We ran DD-PBE0 on HSE06 geometries on a Pd substitutional on Si (PdSi) in 4H-silicon carbide (4H polytype, charge -2, spin 1, on the hexagonal site of Si, about C3v symmetry, nucleus: C with 4 Si at 1.87 to 1.90 Å, 4.77 Å from the atom with the most spin, mean of 6 alike) (remark: the ground state is unsure) and found that its isotropic ¹³C hyperfine coupling constant is 8.65 MHz, its axial component b of the carbon-13 hyperfine tensor (A∥ = a + 2b) is 1.51 MHz and its site spin magnetisation (Voronoi-cell integration) is 0.027 electrons. We ran DD-PBE0 on HSE06 geometries on Y on C's site in C in Fd-3m (charge 0, spin 1/2, about Cs symmetry, nucleus: C with 4 C at 1.51 to 1.54 Å, 3.6 Å from the atom with the most spin, mean of 2 alike) and found that its isotropic ¹³C hyperfine coupling constant is 7.67 MHz, its axial component b of the carbon-13 hyperfine tensor (A∥ = a + 2b) is 1.19 MHz and its site spin magnetisation (Voronoi-cell integration) is 0.009 electrons.